DFT results

r2SCAN gives a (1 0 0) slab of lautite (CuAsS) in Pnma, orthorhombic (22.5 Å thick film) an electron affinity χ of 4.25 eV.